Simulation summary

r2SCAN+rVV10 run on amorphous InGaZnO4 bearing 6.9 OH groups per square nanometer, surface O atom (bonded to H and Ga; accepting an H bond from O; 0.4 Å below the surface's top heavy atom) (remark: one small patch, and a learned potential made the glass; the surface is metastable, as it has a lower form) finished: O–H bond length = 0.96 angstrom, O–Ga bond length = 1.82 angstrom, H···A contact length of the accepted hydrogen bond (D = O) = 2.26 angstrom
transition-state theory on optB88-vdW//r2SCAN+rVV10 run on bare (110) face of tungsten, reaction Hf(OiPr)4 → Hf(OiPr)3* + OiPr* (Hf(OiPr)4 = tetraisopropoxohafnium) at a full inhibitor layer of butanethiol (bound by BuSH → C4H9* + S* + ½ H2; 2.7 per nm²), less one molecule per cell,, 1.48 nm² cell, gas at 10 Pa (remark: not checked against measurements; a higher saddle may lie on the way; an unconfirmed saddle; the inhibitors move aside, over an unknown barrier; the product can fall back, so it assumes a further step that takes 1 s; with estimated vibrations) finished: lg(r_net / s⁻¹) per site, competing pathways excluded, T = 150 °C = -8.7, lg(r_net / s⁻¹) per site, competing pathways excluded, T = 250 °C = -7.0, lg(r_net / s⁻¹) per site, competing pathways excluded, T = 350 °C = -6.4